Computed values

## t-HfO2 (101) slab in vacuum (P42/nmc, 6 cation layers), indexed on a 3.6 × 3.6 × 5.2 Å cell, with 2 H2O taken up on each face, doped with 1 Si for Hf per 45 Å² cell, dopants in the second cation layer at the face with the lower vacuum level before doping
LDA on r2SCAN+rVV10 geometries results
remark: the same calculation in r2SCAN+rVV10 missed its lab check
segregation energy from the film's middle (negative if favorable): -0.175 eV per Si

## self-supporting (101)-cut sheet of tetragonal anatase (I41/amd) TiO2 made up of 6 layers of cations, 1 Si_Ti in a bare 2×1 cell of 39 Å², dopants in the first cation layer
LDA on r2SCAN+rVV10 geometries results
remark: the same calculation in r2SCAN+rVV10 missed its lab check
segregation energy from the film's middle (negative if favorable): 0.156 eV per Si